Calculated properties

compound, space group, functional, volume [Å³/atom]
intermetallic Mg3Hf3Zr, "P63/m, hexagonal", DFT (r2SCAN), 22.1
intermetallic FeCoAu4, "Pm, monoclinic", DFT (r2SCAN), 16.0
zinc cadmium mercury oxide ZnCd3Hg2O6, "Cm, monoclinic", BEEF-vdW, 15.4
Ti2HfIr2CoAl2, P-4m2, DFT (PBEsol), 14.6
In3Ga3S2Te4, "Cm, monoclinic", r²SCAN+D3(BJ), 30.9
intermetallic TiVAl2, "P4/mmm, tetragonal", r²SCAN+rVV10, 14.9
Cs2GeBr6, Fm-3m, DFT (r2SCAN), 35.3
zinc cadmium mercury telluride ZnCdHg2Te4, "P-42m, tetragonal", Stillinger-Weber (force field), 32.4
Cd3ZnTe2Se2, "C2, monoclinic", DFT (r2SCAN), 30.0
Sc4IrCu2Zn, R-3m, DFT (PBEsol), 16.8
intermetallic VCrRu2, "P4/mmm, tetragonal", DFT (PBEsol), 13.0
Ag3AuSn4Sb4, P-43m, optB88-vdW, 27.4